According to GGA-PBE, ScInCd2Al2O8 (Pm) has a mixing energy relative to ScCdAlO<sub>4</sub> and InCdAlO<sub>4</sub> in the R3m structure of 11.33 meV/atom.